Computed values

Crystal	Space group	Method	Incompressibility [GPa]
Al₂AsSb	#115	PBEsol	62